Hg3MgS2Se2 (R-3m, #166) | BEEF-vdW | electronic DOS in a window of about ±0.2 eV centered on the Fermi energy: 0.413 states/eV per atom
AlGa7N5As3 (P3m1, #156), -4.5% biaxial strain parallel to (0001) | DFT-LDA | electronic DOS in a window of about ±0.4 eV centered on the Fermi energy: 0.141 states/eV per atom